Calculations on monoclinic BeFeGe2O6 in C2/c with r²SCAN+U yield an electron effective mass along a of 0.40 m_e, an electron effective mass along [010] of 0.41 m_e and an electron effective mass perpendicular to the ab plane of 0.44 m_e. With r2SCAN, we obtain for orthorhombic La3Sc2Zn3 in Immm a maximum spin moment within an atomic sphere of 0.16 Bohr magnetons. Calculations on beta-Ni2P2O7 with HSE06 yield a calculated minimum direct energy gap of 5.35 eV. Calculations on monoclinic Mg4PtBi in C2/c with r2SCAN yield a real part of the relative permittivity at 633 nm of -3.1 and an Im(ε) at 633 nm of 21.